Computed values

Within r2SCAN + spin-orbit coupling, monoclinic C19H13BrO2 (P21, monoclinic) is found to have a VB spin splitting of 0.00 meV and a conduction-electron spin splitting of 1 meV.